Cd6ZnS7 (F222), Hg substituting for Cd (site 1 of 3), 1 in 12
functional: DFT-HSE06
substitution energy E_sub: 1.08 eV